Simulation summary

Compound, Case, Functional, Remark, Result
"alpha-cristobalite SiO2 (101) surface, single silanol coverage 4.9 /nm²", "reaction O-GaEt2* + O3 → O-GaEt(CH2CH2-OOOH)* (oxidant's insertion; following O-H* + GaEt3 → O-GaEt2* + C2H6; the grafted Ga is bonded to one O and one OH of the surface), 1.63 nm² cell", RPBE//r2SCAN+rVV10, not checked against measurements; an electron probably moves on adsorption; the surface has already gained unpaired spins, precursor-state adsorption energy before reaction (negative = bound) -0.59 eV
β-Si3N4(0001) slab with 6.0 NH2 and 6.0 NH surface sites per nm², "reaction Ga-N-H* + TaCl5 → Ga-N-TaCl4* + HCl (next cycle's ligand exchange; following N-H* + GaMe3 → N-GaMe2* + CH4 and then N-GaMe2* + NH3 → N-GaMe(NH2)* + CH4 and then N-GaMe(NH2)* + NH3 → N-Ga(NH2)2* + CH4; the grafted Ga is bonded to one N and one NH2 of the surface), 1.50 nm² cell", r2SCAN+rVV10, not checked against measurements, energy of adsorption of the unreacted species (exothermic taken as negative) -2.16 eV; overall reaction energy ΔE (isolated reactants → isolated products) -1.21 eV; reaction energy from separated reactants to separated products at the most favorable site found -1.42 eV; ΔE_rxn from separated reactants to products still adsorbed on the surface -1.69 eV; E_des of the gas-phase product 0.48 eV
Ge(100)-(2×1) surface with one OH and one H per dimer (all OH on the same side of the dimer row), "etch step (*Ge)2(*GeH)Ge(OH) + HCl(g) → (*Ge)(*GeH)GeCl(OH) + *GeH (HCl breaking the Ge-Ge back bond), at the Ge that starts bonded to O at 1.80, Ge at 2.44, Ge at 2.45 and Ge at 2.52 Å, whose 2.45 Å bond breaks, 1.28 nm² cell", RPBE//r2SCAN+rVV10, not checked against measurements; a proton is already shared or passed in the adsorbed state, adsorption energy of the pre-reaction complex (negative if exothermic) -0.11 eV
"Si(110), with one H on each top Si atom", "etch step (*Si)(*SiH)2Si(OCH3) + HCl(g) → (*Si)(*SiH)SiCl(OCH3) + *SiH2 (HCl breaking the Si-Si chain bond), 1.25 nm² cell", HSE06-D3(BJ)//r2SCAN+rVV10, not checked against measurements, adsorption energy of the pre-reaction complex (negative if exothermic) -0.25 eV; reaction energy from separated reactants to product 0.26 eV